{"compound": "bare wurtzite ZnO(10-10)", "system": "ordered monolayer of the amine C4H11N (R-NH2 → RNH2*, R = butyl), coverage 3.98 molecules nm⁻², 2 per surface cell", "method": "r²SCAN+rVV10 on rev-vdW-DF2 geometries", "remark": "not checked against measurements", "energy of reaction per attached molecule starting from the unfunctionalised substrate and the gas (negative if downhill) [eV]": -1.74}
{"compound": "bare Al(111) substrate", "system": "ordered monolayer of the thiol C12H10S (R-SH → RS* + ½ H2, R = biphenyl-4-yl), coverage 3.63 molecules nm⁻², 1 per surface cell", "method": "rev-vdW-DF2", "remark": "not checked against measurements; a thicker slab binds a little more weakly", "energy of reaction per attached molecule starting from the unfunctionalised substrate and the gas (negative if downhill) [eV]": -1.85, "reaction energy per unit area relative to the uncoated surface and gas-phase molecules (negative = favorable) [eV/nm²]": -6.7}